Calculated properties

BN (boron nitride) (F-43m), point defect B_i, charge +1, atom: B with 4 N at 1.55 to 1.63 Å, 2.7 Å from the defect by PBEsol ΔSCF on r²SCAN geometries (remark: such values missed their lab check, which had only other elements) → E_B(B 1s) − E_B(B 1s, perfect crystal) 0.87 eV
amorphous In-Ga-Zn-O (In:Ga:Zn = 3:1:2), In atom (bonded to 4 O and 1 H; to 5 O without the defect; 1.94 Å from the defect) at an O vacancy holding one H (charge +1; as H on metal; the missing O was bonded to 3 In and 1 Ga; nearest metals In at 2.0 Å, In at 2.2 Å, In at 2.3 Å, Ga at 2.8 Å and Zn at 3.2 Å) by DFT (r2SCAN) (remark: such values missed their lab check, which had only other elements; a learned potential made the glass) → indium-115 quadrupolar coupling C_Q -106 MHz, EFG asymmetry parameter η 0.78
gas-phase dissociative electron attachment e⁻ + SiH3(SiMe3) → SiH2(SiMe3)⁻ + H by CCSD(T)//ωB97X-D3(BJ) (remark: not checked against measurements) → thermochemical threshold E_th(0 K) 2.14 eV
anatase cell of 8 TiO2 units in which yttrium replaces 1 of the titanium atoms and fluorine replaces 1 of the oxygen atoms, lowest-energy configuration found, zero stress, space group Cm, ideal anatase axes with a ≤ b by PBEsol on r²SCAN+rVV10 geometries (remark: not checked against measurements; functionals give different space groups) → a-axis Born effective charge averaged over the Ti atoms 6.07 e, avg. Ti Born effective charge (BEC, bb component) 6.46 e, average Born effective charge of Ti along the c axis 5.53 e, a-axis Born effective charge averaged over the Y atoms 3.52 e, avg. Y Born effective charge (BEC, bb component) 4.29 e, average Born effective charge of Y along the c axis 4.32 e
α-quartz silica, point defect Zr_Si, charge state -1, total spin 1/2, approximate point group C2 by DD-PBE0 on HSE06 geometries (remark: a lower, rearranged state exists) → spin population summed over all O atoms 0.30 electrons, spin population summed over all Si atoms 0.02 electrons, spin population summed over all Zr atoms 0.68 electrons
CsCl-type NiAl(110)/6.9 N atoms per nm²/CsCl-type NiAl(110) junction, from bottom to top, no twist between close-packed directions by PBEsol + Landauer transport (remark: the same calculation in r2SCAN missed its lab check on sharp joins of pure metals; an idealized interface; a lower structure may exist) → RA product 1.20 fΩ m², mean electron reflection probability 55.3 %, specific Landauer conductance (per unit area) 0.4605 ×10¹⁵ S/m²
ring opening of adsorbed cyclo[C(C)CCHCHCH] to adsorbed CHCHCHC(C)C on the mixed Ni/Si-terminated NiSi(111) surface by harmonic transition-state theory on RPBE//rev-vdW-DF2 → log10(k_rev/s⁻¹) at 300 °C 7.4
amorphous Ga-Zn-O with Ga:Zn = 1:5, O atom (bonded to 4 Zn; to 3 Zn without the defect; 2.48 Å from the defect) at interstitial H (charge +1; as a hydroxyl; nearest metals Zn at 2.4 Å, Zn at 2.6 Å, Zn at 2.6 Å, Zn at 2.6 Å and Zn at 2.7 Å) by DFT (r2SCAN) (remark: not checked against measurements; a learned potential made the glass; without the cell's charged background, about 0.2 eV higher per unit of positive charge; with the core hole its sign may differ) → initial-state O 1s core-level shift (CLS) from the mean O binding energy in the defect-free film -0.23 eV, O 1s binding energy shift in the initial-state approximation, relative to the same atom without the defect 0.49 eV
a-InGaZnO4 model prepared by cooling at 3 K/ps, O atom (bonded to 2 Ga and 1 Zn; 2.56 Å from the defect) at interstitial H (charge +1; as a hydroxyl; nearest metals Ga at 2.3 Å, Ga at 2.7 Å, In at 2.8 Å, Zn at 2.9 Å and In at 3.0 Å) by LAK on r²SCAN geometries (remark: such values missed their lab check; a learned potential made the glass; includes a lasting rearrangement of the glass) → oxygen-17 quadrupolar coupling C_Q 4.30 MHz
YAl3N4 (Cm), interstitial Co, an ordered alloy by DFT (r2SCAN) (remark: a lower state may be missing) → number of unpaired electrons in the +3 charge state 0.0, number of unpaired electrons in the +2 charge state 1, number of unpaired electrons in the +1 charge state 2, number of unpaired electrons in the 0 charge state 1, number of unpaired electrons in the -1 charge state 0.0, Co site-projected magnetic moment inside the PAW augmentation sphere, defect charge +2 0.89 μB
amorphous In-Ga-O with In:Ga = 1:5, O atom (bonded to 1 In and 2 Ga; 3.24 Å from the defect) at interstitial H (charge +1; as a hydroxyl; nearest metals Ga at 2.4 Å, Ga at 2.5 Å, In at 2.5 Å, Ga at 2.8 Å and Ga at 2.9 Å) by DFT (r2SCAN) (remark: such values missed their lab check; a learned potential made the glass) → oxygen-17 quadrupolar coupling C_Q 5.04 MHz, EFG asymmetry parameter η 0.63
monoclinic (P21/c) HfO2 with La on 6.25% of the cation sites, compensating vacancies on 1.56% of the O sites and uncompensated vacancies on 3.12% of the O sites, stress-free, one quasi-random Hf30La2O61 cell by hybrid DFT (HSE06) (remark: not checked against measurements) → computed electronic band gap (counting any defect levels) 1.36 eV
otherwise H-covered Si(001) with a (2×1) reconstruction, reaction BCl3(g) → BCl2* + Cl* (dissociative adsorption; BCl2 goes to the Ge atom and Cl to the Si atom) at neighbouring atoms of two dimers in one row (bare Si and bare Ge), 2.36 nm² supercell by r²SCAN+rVV10 (remark: this method missed its lab check on barriers; no saddle was found) → E_act, measured from the start of the reaction coordinate 0.00 eV
clean Ru(0001) vs. β-Si3N4(0001) (6.0 OH/nm², 6.0 NH/nm²), initial uptake of tricarbonyl(trimethylenemethane)ruthenium after the inhibitor (dimethylamino)trimethylsilane (100 Pa; a layer with a one-molecule gap in each cell wherever it stays), precursor gas at 10 Pa by transition-state theory on rev-vdW-DF2//r²SCAN+rVV10 (no better than guessing on published processes) (remark: this method missed its lab check on sticking probabilities; first steps on ideal surfaces, not a film's selectivity; the slab has a lower form; this approach missed its lab check on selectivity; uptake on Ru(0001) may be too high; uptake on hydroxylated Si3N4 is rough) → log₁₀ of the uptake selectivity ratio, Ru(0001) over hydroxylated Si3N4, at 150 °C 14.8
β-Si3N4(0001) with 6.0 OH/nm² and 6.0 NH/nm², reaction O-H* + Ru(EtCp)2 → O-Ru(EtCp)* + EtCpH (Ru(EtCp)2 = bis(ethylcyclopentadienyl)ruthenium) at a full inhibitor layer of (dimethylamino)trimethylsilane (bound by SiMe3(NMe2) + H* → SiC3H9* + C2H7N; 2.0 per nm²), less one molecule per cell,, 1.50 nm² slab cell, gas phase at 10 Pa by transition-state theory on r²SCAN+rVV10 (remark: not checked against measurements; from a constrained structure, not a true saddle; the slab has a lower form; with estimated vibrations) → log10 of net reaction events per site per second at 150 °C, disregarding competing reactions -15.8, log10 of net reaction events per site per second at 250 °C, disregarding competing reactions -11.9, log10 of net reaction events per site per second at 350 °C, disregarding competing reactions -9.1
gaseous Ru(allyl)Cl(CO)2, name: (allyl)dicarbonylchlororuthenium by PBE0-D3(BJ)//ωB97X-D3(BJ) (remark: not checked against measurements) → first vertical ionization energy 8.77 eV, ionization energy (adiabatic) 8.15 eV, VEA 1.59 eV, AEA 2.01 eV, vertical electron detachment energy of the anion 2.45 eV